{"compound": "Si0.5Ge0.5(100)(2×1) at 1 ML H coverage (one H on each dimer atom)", "system": "reaction Ge-H* + Si3H8 → Ge-SiH3* + SiH3(SiH3), in-plane cell area 1.22 nm²", "method": "HSE06-D3(BJ)//r2SCAN+rVV10", "remark": "r2SCAN+rVV10 missed its lab check on barriers; one random arrangement of the alloy", "activation barrier (from the adsorbed state) [eV]": 2.15, "transition-state energy (relative to the separated reactants) [eV]": 1.46}
{"compound": "amorphous SiO2 surface with 4.1 OH per nm², after Ru(cymene)(chd) adsorption via H transfer from O-H* to chd, giving O-Ru(cymene)(chd·H)*", "system": "reaction Ru(cymene)(chd·H)* + H2 → Ru(chd·H)(H2)* + cymene (with further changes of bonds), in-plane cell area 1.45 nm²", "method": "ωB97M-V//r2SCAN+rVV10", "remark": "not checked against measurements; a lower path may exist; one patch of a glass that a learned potential made; the precursor's own reaction is doubtful; the saddle covers only part of the step; the slab has a lower form", "activation barrier (from the adsorbed state) [eV]": 1.54, "transition-state energy (relative to the separated reactants) [eV]": 1.35}
{"compound": "TiN(111), with a full layer of O in the places of the next N, and H on one O in three", "system": "reaction Ru(PhEt)(Et-chd) → Ru(PhEt)* + Et-chd (with further changes of bonds; Ru(PhEt)(Et-chd) = (1-ethyl-1,4-cyclohexadiene)(ethylbenzene)ruthenium), 0.93 nm² cell", "method": "RPBE//r2SCAN+rVV10", "remark": "r2SCAN+rVV10 missed its lab check on barriers; crowded by its periodic images; from a constrained structure, not a true saddle", "activation barrier (from the adsorbed state) [eV]": 0.93}
{"compound": "non-crystalline RuO2 skin on Ru(0001) carrying 3.8 OH groups per nm² (native oxide of ruthenium, modelled)", "system": "reaction C2H3O2* → CH3* + CO2 at a full inhibitor layer of acetic acid (bound by AcOH + OH* → C2H3O2* + H2O; 3.8 per nm²), in-plane cell area 1.57 nm²", "method": "RPBE//r2SCAN+rVV10", "remark": "r2SCAN+rVV10 missed its lab check on layers' densities and losses; a higher saddle may lie on the way; a structure isn't fully relaxed; its electronic state is in doubt; one patch of a glass that a learned potential made", "activation barrier [eV]": 1.31}
{"compound": "β-Si3N4(0001) with 6.0 OH and 6.0 NH per nm², carrying the product of O-H* + Ru(EtCp)(dmpd) → O-Ru(EtCp)* + Hdmpd", "system": "reaction Ru(EtCp)* + H2 → RuH* + EtCpH, in-plane cell area 1.50 nm²", "method": "rev-vdW-DF2//r2SCAN+rVV10", "remark": "not checked against measurements; a lower path may exist; includes a rearrangement of the surface; the reference surface relaxed to a lower form; the slab has a lower form", "activation barrier (from the adsorbed state) [eV]": 1.46}
{"compound": "clean Mo(110)", "system": "reaction MoF6 → MoF6* (between the inhibitors) at a full inhibitor layer of trimethoxy(propyl)silane (bound by Si(nPr)(OMe)3 → SiC5H13O2* + CH2O* + ½ H2; 2.0 per nm²), in-plane cell area 1.54 nm²", "method": "rev-vdW-DF2//r2SCAN+rVV10", "remark": "not checked against measurements; the adsorbed precursor is ionized, so this holds only at about one per cell; the top may be a constrained point on the way into the layer", "activation barrier (from the adsorbed state) [eV]": 0.32}
{"compound": "bare Pt(111)", "system": "reaction C2H3O2* + H2O → AcOH + OH* at a full inhibitor layer of acetic acid (bound by AcOH → C2H3O2* + ½ H2; 7.2 per nm²), 1.67 nm² cell", "method": "optB88-vdW//r2SCAN+rVV10", "remark": "r2SCAN+rVV10 missed its lab check on layers' densities and losses; a higher saddle may lie on the way; includes a rearrangement of the surface", "activation barrier (from the adsorbed state) [eV]": 0.72}
{"compound": "clean Ru(10-10)", "system": "reaction [C5H14NSi]* + Hf(NMe2)4 → NMe2* + [C5H14NSi]Hf(NMe2)3* (Hf(NMe2)4 = tetrakis(dimethylamido)hafnium) at a full inhibitor layer of (dimethylamino)trimethylsilane (bound by SiMe3(NMe2) → SiC5H14N* + ½ H2; 2.2 per nm²), in-plane cell area 0.92 nm²", "method": "rev-vdW-DF2//r2SCAN+rVV10", "remark": "not checked against measurements; a structure isn't fully relaxed; crowded by its periodic images; from a constrained structure, not a true saddle; its electronic state is in doubt; r2SCAN+rVV10's magnetism here may be an artefact", "activation barrier (from the adsorbed state) [eV]": 3.61}
{"compound": "amorphous MoO3 with 4.1 OH per nm² (a model of molybdenum's native oxide), carrying the product of Ru(chd)(CO)3 → Ru(chd)(CO)2* + CO", "system": "reaction Ru(chd)(CO)2* + H2 → RuH(CO)2(chd·H)*, in-plane cell area 1.46 nm²", "method": "rev-vdW-DF2//r2SCAN+rVV10", "remark": "not checked against measurements; its electronic state is in doubt; one patch of a glass that a learned potential made; the precursor's own reaction is doubtful", "activation barrier (from the adsorbed state) [eV]": 0.66, "transition-state energy (relative to the separated reactants) [eV]": 0.61}
{"compound": "a-HfO2 with a surface OH coverage of 6.7 per nm²", "system": "reaction O-H* + SiCl4 → O-SiCl3* + HCl, in-plane cell area 1.19 nm²", "method": "ωB97M-V//r2SCAN+rVV10", "remark": "r2SCAN+rVV10 missed its lab check on barriers; a lower path may exist; an adduct forms first, over the path's highest saddle; one patch of a glass that a learned potential made; the saddle may be that of another motion", "activation barrier (from the adsorbed state) [eV]": 0.83, "transition-state energy (relative to the separated reactants, after an earlier step) [eV]": -0.70, "transition-state energy of an earlier step on adsorption (relative to the separated reactants) [eV]": -0.18}
{"compound": "bare Cu(111)", "system": "reaction Cu(hfac)2 → Cu(hfac)* + hfac* (Cu(hfac)2 = bis(hexafluoroacetylacetonato)copper) at a full inhibitor layer of aniline (bound by aniline → C6H6N* + ½ H2; 5.4 per nm²), less one molecule per cell,, 1.48 nm² cell", "method": "rev-vdW-DF2//r2SCAN+rVV10", "remark": "not checked against measurements; a lower path may exist; crowded by its periodic images; from a constrained structure, not a true saddle; other bonds change too", "activation barrier (from the adsorbed state) [eV]": 5.46}
{"compound": "bare β-Mo2N(001)", "system": "reaction MoCl5 → MoCl4* + Cl*, in-plane cell area 1.44 nm²", "method": "rev-vdW-DF2//r2SCAN+rVV10", "remark": "r2SCAN+rVV10 missed its lab check on barriers; its electronic state is in doubt; r2SCAN+rVV10's magnetism here may be an artefact; the slab has a lower form", "activation barrier (from the adsorbed state) [eV]": 0.32, "transition-state energy (relative to the separated reactants) [eV]": -6.10}
{"compound": "AlN(0001), with NH2 on three in four of the top Al atoms and NH3 on the rest, carrying the product of Mo(C6H6)2 → Mo(C6H6)* + C6H6", "system": "reaction Mo(C6H6)* + H2 → Mo(H2)* + C6H6 (with the co-reactant's H-H bond parted), in-plane cell area 1.00 nm²", "method": "rev-vdW-DF2//r2SCAN+rVV10", "remark": "not checked against measurements; a lower path may exist; from a constrained structure, not a true saddle; its electronic state is in doubt; the polar slab has an unscreened field; the precursor's own reaction is doubtful", "activation barrier (from the adsorbed state) [eV]": 1.71, "transition-state energy (relative to the separated reactants) [eV]": 1.66}
{"compound": "hydroxylated (-111) surface of monoclinic ZrO2, with 4.5 bridging OH groups per nm²", "system": "reaction O-H* + Ru(cymene)(chd) → O-Ru(chd)(cymene·H)* (Ru(cymene)(chd) = (1,3-cyclohexadiene)(p-cymene)ruthenium), in-plane cell area 1.33 nm²", "method": "rev-vdW-DF2//r2SCAN+rVV10", "remark": "r2SCAN+rVV10 missed its lab check on barriers; a lower path may exist", "activation barrier (from the adsorbed state) [eV]": 1.60, "transition-state energy (relative to the separated reactants) [eV]": 0.65}
{"compound": "clean W(110)", "system": "reaction C7H18NSi* + H2O → SiMe3(NEt2) + OH* at a full inhibitor layer of (diethylamino)trimethylsilane (bound by SiMe3(NEt2) → SiC7H18N* + ½ H2; 2.0 per nm²), in-plane cell area 1.48 nm²", "method": "optB88-vdW//r2SCAN+rVV10", "remark": "r2SCAN+rVV10 missed its lab check on layers' densities and losses", "activation barrier (from the adsorbed state) [eV]": 0.83, "transition-state energy (relative to the separated reactants) [eV]": 0.58, "reaction energy (from the separated reactants to the adsorbed products) [eV]": -1.14, "reaction energy (from the separated reactants to the separated products) [eV]": -0.09, "reaction energy (from the separated reactants to the separated products, with the surface annealed) [eV]": -0.16, "desorption energy of the gaseous product [eV]": 1.05}
{"compound": "bare Si-Co-Si-terminated CoSi2(111) surface", "system": "reaction C5H14NSi* → CH3* + C4H11NSi* at a full inhibitor layer of (dimethylamino)trimethylsilane (bound by SiMe3(NMe2) → SiC5H14N* + H*; 2.7 per nm²), in-plane cell area 1.10 nm²", "method": "RPBE//r2SCAN+rVV10", "remark": "r2SCAN+rVV10 missed its lab check on layers' densities and losses", "activation barrier [eV]": 2.95}